Formula & Symmetry & Method & Formation energy from the elements [eV per atom] \\
\hline
GaCdAsSe & #160 & DFT (PBEsol) & -0.40 \\